Simulation summary

With DFT-PBEsol, we obtain for In3AlN3As (P3m1) a mean density of states in a window of roughly ±0.4 eV centred on EF of 0.076 states/eV per atom.

Calculations on ordered BaAg2Ga1.5Al0.5 (C222) with DFT-r2SCAN yield a mean density of states in a window of roughly ±0.4 eV centred on EF of 0.563 states/eV per atom.

With DFT-r2SCAN, we obtain for Hg substituting for Al (site 3 of 4) in Ga4Al4N7As (Cm) (25% Hg) (remark: doubtful: the k-mesh, or the interpolation on it, may be too coarse) a mean density of states in a window of roughly ±0.4 eV centred on EF of 0.149 states/eV per atom.

With DFT-r2SCAN, we obtain for Mo substituting for Cr in VCr2Mn3 (P4/mmm) (1 in 8) a mean density of states in a window of roughly ±0.4 eV centred on EF of 1.156 states/eV per atom.

With DFT-PBEsol, we obtain for iron incorporated on the manganese sublattice (Fe_Mn) in TiMn2 intermetallic (Fd-3m) (1 in 16) a mean density of states in a window of roughly ±0.4 eV centred on EF of 1.275 states/eV per atom, a spin polarisation near the Fermi level of 11.30 %, a M_tot per cell of 8.121 μ_B and a highest spin moment of any atom of 1.118 μ_B.

Calculations on PbTe3 (P4/nmm) with DFT-HSE06 yield a mean density of states in a window of roughly ±0.4 eV centred on EF of 0.412 states/eV per atom.

Calculations on neutral hydrogen at an interstitial site (H_i) in Mg2Sc3Ag intermetallic (P4/mmm) (24-atom cell) with optB88-vdW yield a mean density of states in a window of roughly ±0.4 eV centred on EF of 1.038 states/eV per atom.

Calculations on La3YTe4O4 (C2) with r2SCAN+rVV10 yield a mean density of states in a window of roughly ±0.4 eV centred on EF of 0.180 states/eV per atom.

With DFT-PBEsol, we obtain for Pt substituting for In in α′-Ag3In (Pm-3m) (1 in 8) a mean density of states in a window of roughly ±0.4 eV centred on EF of 0.294 states/eV per atom.

Calculations on a neutral rhodium-on-iridium antisite (Rh_Ir) in Ir4Rh5 intermetallic (I4/mmm) (27-atom cell) with DFT-PBEsol yield a mean density of states in a window of roughly ±0.4 eV centred on EF of 1.131 states/eV per atom.

Calculations on a neutral vacant zinc site (Va_Zn) in Y2ZnAl intermetallic (Amm2) (24-atom cell) with r2SCAN+D3(BJ) yield a mean density of states in a window of roughly ±0.4 eV centred on EF of 0.941 states/eV per atom.

With DFT-r2SCAN, we obtain for a cobalt substitutional (Co_Fe) in fcc iron (Fm-3m) (6.25% Co) a mean density of states in a window of roughly ±0.4 eV centred on EF of 0.873 states/eV per atom, a spin polarisation near the Fermi level of -70.30 %, a M_tot per cell of 44.08 μ_B and a highest spin moment of any atom of 2.921 μ_B.